Simulation summary

GGA-PBEsol run on GeSi2N4 [P21/m], substitutional Ga on the Si site (Ga(Si)) (site 1 of 2), 1 out of 8 (remark: doubtful: the moment doesn't fit the electron count, so bands are partly filled on this k-mesh) finished: calculated max. energy gap near EF = 3.384 eV, calculated HOMO-LUMO gap = 0.000 eV
PET-OMAD-S (machine-learned potential) run on perovskite BaZrS3 [Pnma], (100)-oriented surface, 14.2 Å thick film finished: surface energy per unit area = 0.56 J m-2
SevenNet-l3i5+D3(BJ) (machine-learned potential) run on NaNbO3 [R3c] finished: second-order elastic constant C44 = 30.75 GPa, ν_VRH = 0.336, polycrystalline P-wave velocity = 6.050 km/s, shear sound speed (polycrystalline) = 3.004 km/s, θD from elastic constants = 435.6 K
r²SCAN run on rock-salt AgCl [Fm-3m], neutral Ag monovacancy (V(Ag)), Ag-rich environment, 32 atoms per supercell finished: E_f = 0.68 eV
HSE06 run on Al5InP6 [Cm], (010)-oriented surface, 5.9 Å thick film finished: calculated minimum direct band gap = 1.154 eV
HSE06 run on LiP5 [Pna21], (100)-oriented surface, 10.5 Å thick film finished: calculated minimum direct band gap = 1.413 eV
LDA run on Ga2TeSe [R3m], sheet, 2 layers (remark: doubtful) finished: ionisation energy = 5.07 eV
GGA-PBEsol run on CrB-type CaSi [Cmcm], substitutional Ga on the Si site (Ga(Si)), Ga doping level: 25% finished: average DOS within approximately ±0.4 eV of the Fermi level = 0.382 states/eV per atom
GGA-PBEsol run on In2NSb [R3m], (11-20)-oriented surface, 3.9 Å thick film finished: surface energy per unit area = 0.24 J m-2
HSEsol run on Al3As2Sb [Imm2], (010)-oriented surface, 12.4 Å thick film finished: calculated minimum direct band gap = 1.698 eV
r²SCAN run on ordered TiTa0.5Nb0.5Ru2 [P4/mmm] finished: a-axis length = 4.404 Å, c-axis lattice parameter = 6.243 Å
GGA-PBEsol run on ordered Sn0.75Ge0.25O2 [Pmmm], substitutional Bi on the Sn site (Bi(Sn)) (site 1 of 3), 1 out of 6 finished: substitution energy E_sub = 2.86 eV
GGA-PBE run on VGeSi [F222] finished: a-axis length = 4.685 Å, length of lattice vector b = 8.279 Å, c-axis lattice parameter = 8.546 Å, crystal density = 6.079 g/cm^3, average nearest-neighbor distance ⟨dNN⟩ = 2.523 Å, minimum nearest-neighbour distance = 2.514 Å
r²SCAN run on K2PtF6 [P-3m1], (10-10) surface, 15.3 Å film finished: ionisation energy = 6.29 eV
GGA-PBEsol run on HfVO4 [P-421m], (100) surface, 9.3 Å film finished: surface energy per unit area = 0.93 J m-2
PBEsol+D3 run on CdZn2O3 [P3m1], (11-20) surface, 10.1 Å film finished: ionisation energy = 5.71 eV
GGA-PBEsol run on TaVTeSe7 [P1] (remark: doubtful: it includes the strain energy of another functional's geometry) finished: TaVTe8–TaVSe8 mixing energy (P422 endmembers as reference) = 1.004 meV per atom
MACE-MPA-0 (machine-learned potential) run on Ru3IrO8 [Pmmm] finished: ΔEf = -1.12 eV atom⁻¹
PET-OMat-S (machine-learned potential) run on InAl2N3 [P3m1], (11-20)-oriented surface, 6.5 Å thick film finished: surface energy per unit area = 1.55 J m-2
PET-OMat-S+D3(BJ) (machine-learned potential) run on ordered YSc1.5Ga0.5N3 [P3m1], substitutional Sr on the Y site (Sr(Y)) (site 2 of 2), 1 out of 8 finished: substitution energy E_sub = 3.64 eV
SevenNet-l3i5 (machine-learned potential) run on HfTiSi2 [Pmn21] finished: ΔEf = -0.79 eV atom⁻¹
GGA-PBEsol run on Mg3ZnSiGeO8 [P3m1] finished: ε∞ (isotropic average) = 3.265, static refractive index n(0) averaged over directions = 1.807, linear birefringence (e-ray index minus o-ray index) = -0.013
GGA-PBEsol run on PtPdSe4 [P21/c] finished: V/N = 21.9 Å^3/atom
SevenNet-0+D3(BJ) (machine-learned potential) run on Li4GeS2O2 [Cmcm] finished: Γ-point frequency of the computational cell's topmost phonon branch = 660.8 cm⁻¹